ScFeCoSi$_2$ (scandium iron cobalt silicide) (space group I$\bar{4}$m2, tetragonal) | r2SCAN | EFG V$_{zz}$ (Co) 0.39 ×10²¹ V/m² | EFG asymmetry parameter η at the Co site 0.00 | Co quadrupolar coupling magnitude 3.95 MHz | highest nuclear quadrupole resonance frequency of cobalt 0.847 MHz | EFG V$_{zz}$ (Si) 1.73 ×10²¹ V/m² | EFG asymmetry parameter η at the Si site 0.59
Ti-Ag-Al compound TiAgAl (space group Cmcm, orthorhombic) | r2SCAN | EFG V$_{zz}$ (Ti) -1.71 ×10²¹ V/m² | EFG asymmetry parameter η at the Ti site 0.88 | Ti quadrupolar coupling magnitude 10.2 MHz | highest nuclear quadrupole resonance frequency of titanium 2.01 MHz | EFG V$_{zz}$ (Ag) -1.93 ×10²¹ V/m² | EFG asymmetry parameter η at the Ag site 0.77
Ca3Ni6Zn2 (space group Im-3m) | r2SCAN | EFG V$_{zz}$ (Ca) 2.22 ×10²¹ V/m² | EFG asymmetry parameter η at the Ca site 0.00 | Ca quadrupolar coupling magnitude 2.19 MHz | highest nuclear quadrupole resonance frequency of calcium 0.468 MHz | EFG V$_{zz}$ (Ni) 2.19 ×10²¹ V/m² | EFG asymmetry parameter η at the Ni site 0.46
Ni$_9$Si$_4$B$_2$ (space group I$\bar{4}$2m, tetragonal) | r2SCAN | EFG V$_{zz}$ (Si) 3.95 ×10²¹ V/m² | EFG asymmetry parameter η at the Si site 0.13 | EFG V$_{zz}$ (B) 0.63 ×10²¹ V/m² | EFG asymmetry parameter η at the B site 0.18 | B quadrupolar coupling magnitude 0.615 MHz | highest nuclear quadrupole resonance frequency of boron 0.309 MHz
C$_3$H$_9$Cl$_2$CuNO$_2$ (space group P2$_1$/c, monoclinic) | r2SCAN+rVV10 | EFG V$_{zz}$ (N) -6.84 ×10²¹ V/m² | EFG asymmetry parameter η at the N site 0.09 | N quadrupolar coupling magnitude 3.38 MHz | highest nuclear quadrupole resonance frequency of nitrogen 2.61 MHz | EFG V$_{zz}$ (Cu) -14.2 ×10²¹ V/m² | EFG asymmetry parameter η at the Cu site 0.07
Ti-Ta-Nb compound Ti$_4$TaNb$_2$ (space group P$\bar{1}$, triclinic) | r2SCAN | EFG V$_{zz}$ (Ta) 4.23 ×10²¹ V/m² | EFG asymmetry parameter η at the Ta site 0.72 | Ta quadrupolar coupling magnitude 325 MHz | highest nuclear quadrupole resonance frequency of tantalum 65.7 MHz | EFG V$_{zz}$ (Nb) -3.90 ×10²¹ V/m² | EFG asymmetry parameter η at the Nb site 0.52
Zn4In2Ga5 (space group P-1) | r2SCAN | EFG V$_{zz}$ (In) -5.18 ×10²¹ V/m² | EFG asymmetry parameter η at the In site 0.68 | In quadrupolar coupling magnitude 96.7 MHz | highest nuclear quadrupole resonance frequency of indium 15.5 MHz
EuRuB$_4$ (europium ruthenium boride) (space group Pbam, orthorhombic) | r2SCAN | EFG V$_{zz}$ (Ru) 3.70 ×10²¹ V/m² | EFG asymmetry parameter η at the Ru site 0.23 | Ru quadrupolar coupling magnitude 41.1 MHz | highest nuclear quadrupole resonance frequency of ruthenium 12.2 MHz
C$_{16}$H$_{14}$N$_2$O$_6$S$_2$ (space group P2$_1$/c, monoclinic) | r2SCAN+rVV10 | EFG V$_{zz}$ (N) -8.07 ×10²¹ V/m² | EFG asymmetry parameter η at the N site 0.41 | N quadrupolar coupling magnitude 3.99 MHz | highest nuclear quadrupole resonance frequency of nitrogen 3.39 MHz | EFG V$_{zz}$ (S) 6.29 ×10²¹ V/m² | EFG asymmetry parameter η at the S site 0.16
C$_{13}$H$_{14}$FNO$_2$S$_2$Si (space group P$\bar{1}$, triclinic) | r2SCAN+rVV10 | EFG V$_{zz}$ (F) 30.0 ×10²¹ V/m² | EFG asymmetry parameter η at the F site 0.09
Mg-Co-Al compound MgCo$_4$Al$_8$ (space group I4/mmm, tetragonal) | r2SCAN | EFG V$_{zz}$ (Mg) 0.53 ×10²¹ V/m² | EFG asymmetry parameter η at the Mg site 0.05 | Mg quadrupolar coupling magnitude 2.53 MHz | highest nuclear quadrupole resonance frequency of magnesium 0.758 MHz | EFG V$_{zz}$ (Co) 5.58 ×10²¹ V/m² | EFG asymmetry parameter η at the Co site 0.82
La8RhIn2 (space group C2/m) | r2SCAN | EFG V$_{zz}$ (Rh) 14.7 ×10²¹ V/m² | EFG asymmetry parameter η at the Rh site 0.57 | EFG V$_{zz}$ (In) -5.53 ×10²¹ V/m² | EFG asymmetry parameter η at the In site 0.97 | In quadrupolar coupling magnitude 103 MHz | highest nuclear quadrupole resonance frequency of indium 15.8 MHz